Computed values

At the HSE06 level, Cl_i in ordered Ga0.75Al0.25P in P-43m (chemically ordered alloy) shows a distance from the Cl atom to its nearest neighbour, P (charge +1) of 2.09 Å and a distance from the Cl atom to its nearest neighbour, Al (charge -1) of 2.24 Å.